First-principles data

| Crystal | Symmetry | System | Theory | Remark | Result | measured |
|---|---|---|---|---|---|---|
| B1 InN | - | -1.5% biaxial strain in the (001) plane | LDA | - | strain energy per atom 6.158 meV atom⁻¹; mean in-plane stress σ$_{∥}$ (positive = tensile) -5.351 GPa | - |
| 2H-BaMnO$_{3}$ | P6$_{3}$/mmc | - | GGA-PBEsol | not the ground state | lattice parameter along the a axis 5.671 Å; lattice parameter c 4.853 Å; calculated density 5.904 g/cm^3; ⟨d$_{NN}$⟩ 2.089 Å; shortest bond length from Ba to its first coordination sphere 2.841 Å; maximum first-shell Ba–neighbour separation r$_{max}$ 3.027 Å | a = 5.699, c = 4.815 Å (2H-BaNiO3 type); BaMnO3 (β, hexagonal, P63/mmc): density 6.11 g/cm³ (X-ray density) |